First-principles data

We ran GGA-PBEsol on Au2In [P63/mmc] and found that its formation enthalpy is -0.11 eV/atom.
When MgHf2Ni4Al [P-31m] is calculated with r²SCAN, the formation enthalpy is -0.47 eV/atom.
We ran HSE06 on CoNiGe2 [P21/m] and found that its formation enthalpy is -0.02 eV/atom.
We ran r2SCAN+rVV10 on ZrTaSTe3 [P3m1] (remark: doubtful: it includes the strain energy of another functional's geometry) and found that its formation enthalpy is -0.84 eV/atom.
When In3CdBi [P21/m] is calculated with LDA (remark: doubtful: it includes the strain energy of another functional's geometry), the formation enthalpy is 0.04 eV/atom.
We ran MACE-MPA-0 (machine-learned potential) on Sc3Ir2Ag3 [P-62m] and found that its formation enthalpy is -0.53 eV/atom.
When SnWS4 [Pmma] is calculated with WC (remark: doubtful: the cells may differ in a second way, such as a distortion that only some of them made, so their differences needn't come from the stated change), the formation enthalpy is -0.41 eV/atom.
We ran optPBE-vdW on Pb2HgSTeSe [Cm] and found that its formation enthalpy is -0.35 eV/atom.
When C8H7SbO2 [P21] is calculated with rVV10, the formation enthalpy is -0.13 eV/atom.
We ran GGA-PBEsol on MnFeHfSn2 [I-4m2] and found that its formation enthalpy is 0.11 eV/atom.
We ran MS-PBEl on Ti2SnS4Te2 [Cm] (remark: doubtful: it includes the strain energy of another functional's geometry) and found that its formation enthalpy is -0.78 eV/atom.
We ran r²SCAN on Pd3In2 [Fddd] and found that its formation enthalpy is -0.38 eV/atom.
When PtSn2V2S10 [P-3m1] is calculated with r2SCAN+D3(BJ), the formation enthalpy is -0.73 eV/atom.
We ran r²SCAN on BaKBiTe3 [P21/m] and found that its formation enthalpy is -1.15 eV/atom.
When CaTiPb2O6 [F-43m] is calculated with OFR2, the formation enthalpy is -2.01 eV/atom.
When ordered ScAs0.5Sb0.5 [P4/mmm] is calculated with HSE06 (remark: doubtful: it includes the strain energy of another functional's geometry), the formation enthalpy is -1.31 eV/atom.
When Ti6P2O [C2/m] is calculated with LDA (remark: doubtful: it includes the strain energy of another functional's geometry), the formation enthalpy is -1.53 eV/atom.
When ordered MgSn0.5Ge0.5P2 [I-4] is calculated with r²SCAN, the formation enthalpy is -0.40 eV/atom.
We ran GGA-PBEsol on Hf2TiCrN4 [Imma] and found that its formation enthalpy is -1.58 eV/atom.
We ran r²SCAN on BaTeCl6 [C2] and found that its formation enthalpy is -1.49 eV/atom.
When rubidium lead trichloride (RbPbCl3) [I4/mcm] is calculated with r2SCAN+SOC, the formation enthalpy is -1.68 eV/atom.
We ran MACE-MPA-0 (machine-learned potential) on AgAl2Te4 [P-42m] and found that its formation enthalpy is -0.35 eV/atom.
When CdGa2 [I4/mmm] is calculated with RPA@r2SCAN, the formation enthalpy is 0.09 eV/atom.
When Pt5PdZn4 [P4/mmm] is calculated with revTPSS (remark: doubtful: it includes the strain energy of another functional's geometry), the formation enthalpy is -0.48 eV/atom.